DFT results

the bimolecular gas-phase exchange GeH4 + Al(C2H5)3 → GeH3CH2CH3 + AlH(C2H5)2 was studied in ωB97X-D3(BJ), where its d(Ge–C) of the new bond in the first product equals 1.95 Å, its Mayer bond order between the newly bonded Ge and C atoms in the first product equals 1.02, its Hirshfeld charge q(Ge) in the first product equals 0.27 e, its d(Al–H) of the new bond in the second product equals 1.60 Å, its Mayer bond order between the newly bonded Al and H atoms in the second product equals 0.95 and its Hirshfeld charge of the aluminum atom in the second product equals 0.54 e.
Within ωB97X-D3(BJ), the bimolecular gas-phase exchange GeCl4 + Ga(CH3)3 → GeCl3CH3 + Ga(CH3)2Cl is found to have a d(Ge–C) of the new bond in the first product of 1.92 Å, a Mayer bond order between the newly bonded Ge and C atoms in the first product of 1.09, a Hirshfeld charge q(Ge) in the first product of 0.43 e, a d(Ga–Cl) of the new bond in the second product of 2.17 Å, a Mayer bond order between the newly bonded Ga and Cl atoms in the second product of 1.04 and a Hirshfeld charge of the gallium atom in the second product of 0.53 e.